Calculated properties

| compound | functional | result |
|---|---|---|
| SiGe (Ge content 28.125%)/Si interface, pseudomorphic on Si(001) | HSE06 with spin–orbit coupling | CBO (Si − Si0.71875Ge0.28125) -0.089 eV; VBO (Si0.71875Ge0.28125 − Si) 0.297 eV; calculated band gap of Si0.71875Ge0.28125 0.915 eV; calculated band gap of Si 1.123 eV |
| CdMgTe (Cd content 75%)/Hg0.3125Cd0.625Mg0.0625Te interface, pseudomorphic on CdTe(001) | HSE06 with spin–orbit coupling | CBO (Hg0.3125Cd0.625Mg0.0625Te − Cd0.75Mg0.25Te) -0.581 eV; VBO (Cd0.75Mg0.25Te − Hg0.3125Cd0.625Mg0.0625Te) -0.272 eV; calculated band gap of Cd0.75Mg0.25Te 1.643 eV; calculated band gap of Hg0.3125Cd0.625Mg0.0625Te 0.790 eV |
| AlAs0.8125P0.1875/Al0.5625Ga0.4375As on GaAs(110) | HSE06 with spin–orbit coupling | CBO (Al0.5625Ga0.4375As − AlAs0.8125P0.1875) 0.298 eV; VBO (AlAs0.8125P0.1875 − Al0.5625Ga0.4375As) -0.341 eV; calculated band gap of AlAs0.8125P0.1875 1.986 eV; calculated band gap of Al0.5625Ga0.4375As 1.943 eV |
| β-AlGaO3/β-(Al0.75In0.25)2O3 interface, pseudomorphic on β-AlGaO3(001) | a dielectric-dependent hybrid with spin–orbit coupling | CBO (β-(Al0.75In0.25)2O3 − β-AlGaO3) -0.221 eV; calculated band gap of β-AlGaO3 6.349 eV; calculated band gap of β-(Al0.75In0.25)2O3 6.143 eV |